Within transition-state theory on optB88-vdW//r²SCAN+rVV10, the reaction Ru(tmm)(CO)3 → Ru(tmm)(CO)2* + CO (Ru(tmm)(CO)3 = tricarbonyl(trimethylenemethane)ruthenium) at a full inhibitor layer of 3-hexyne (bound by hexyne + H* → C6H11*; 3.1 per nm²), less one molecule per cell, on H/O/TiN(111) with a full O layer on the next-layer N sites and an H:O ratio of 1:3, H sitting on O (1.62 nm² supercell, gas pressure 10 Pa) (remark: not checked against measurements; a spectator ligand has slipped on or left its metal; from a constrained structure, not a true saddle; the true top may be higher; with estimated vibrations) is found to have a base-10 logarithm of the per-site net rate in s⁻¹ at 150 °C, assuming no competing reactions of -28.7, a base-10 logarithm of the per-site net rate in s⁻¹ at 250 °C, assuming no competing reactions of -23.2 and a base-10 logarithm of the per-site net rate in s⁻¹ at 350 °C, assuming no competing reactions of -19.5.
Within transition-state theory on optB88-vdW//r²SCAN+rVV10, the reaction AlH3(NMe3) → AlH3* + NMe3 (AlH3(NMe3) = trihydrido(trimethylamine)aluminium) on amorphous SiO2 film surface with an areal OH density of 4.1/nm² (1.45 nm² supercell, gas pressure 10 Pa) (remark: r2SCAN+rVV10 missed its lab check on sticking probabilities; one patch of a glass that a learned potential made; the saddle may be that of another motion; the slab has a lower form) is found to have a base-10 logarithm of the per-site net rate in s⁻¹ at 150 °C, assuming no competing reactions of -0.1, a base-10 logarithm of the per-site net rate in s⁻¹ at 250 °C, assuming no competing reactions of 2.5, a base-10 logarithm of the per-site net rate in s⁻¹ at 350 °C, assuming no competing reactions of 2.7 and a base-10 logarithm of the per-site net rate in s⁻¹ at 450 °C, assuming no competing reactions of 2.8.
The reaction GaCl3 → GaCl2* + Cl* at a full inhibitor layer of aniline (bound by aniline + OH* → C6H6N* + H2O; 4.2 per nm²), less one molecule per cell, on amorphous HfO2 film surface with an areal OH density of 6.7/nm² (1.19 nm² supercell, gas pressure 10 Pa) was studied in transition-state theory on rev-vdW-DF2//r²SCAN+rVV10 (remark: not checked against measurements; in the adsorbed product the ligand only bridges to the surface; one patch of a glass that a learned potential made; the product can fall back, so it assumes a further step that takes 1 s; with estimated vibrations), where its base-10 logarithm of the per-site net rate in s⁻¹ at 150 °C, assuming no competing reactions equals -8.3, its base-10 logarithm of the per-site net rate in s⁻¹ at 250 °C, assuming no competing reactions equals -9.4 and its base-10 logarithm of the per-site net rate in s⁻¹ at 350 °C, assuming no competing reactions equals -10.0.
The reaction Mo(PhEt)(PhEt·H)* + H2 → MoH(PhEt)(PhEt·H)* + H* (with that H on an atom that held the fragment) on β-Si3N4(0001) with 6.0 OH and 6.0 NH per nm², carrying the product of O-H* + Mo(PhEt)2 → O-Mo(PhEt)(PhEt·H)* (1.50 nm² supercell, gas pressure 10 Pa) was studied in transition-state theory on rev-vdW-DF2//r²SCAN+rVV10 (remark: not checked against measurements; a by-product's leaving isn't counted; a lower path may exist; a product has no bond to the surface, and might desorb; other bonds change too; the product can fall back, so it assumes a further step that takes 1 s; the reference surface relaxed to a lower form; the slab has a lower form; the surface rearranged as it relaxed), where its base-10 logarithm of the per-site net rate in s⁻¹ at 150 °C, assuming no competing reactions equals -7.5, its base-10 logarithm of the per-site net rate in s⁻¹ at 250 °C, assuming no competing reactions equals -6.6, its base-10 logarithm of the per-site net rate in s⁻¹ at 350 °C, assuming no competing reactions equals -7.2 and its base-10 logarithm of the per-site net rate in s⁻¹ at 450 °C, assuming no competing reactions equals -7.7.